| Compound | Symmetry | Theory | ΔH_f [eV per atom] |
|---|---|---|---|
| hexagonal IrPd₅ | P6̄m2 | PET-MAD-S 1.6 (machine-learned potential) | 0.07 |
| monoclinic Hg₄SeS₃ | Pm | rev-vdW-DF2 | -0.15 |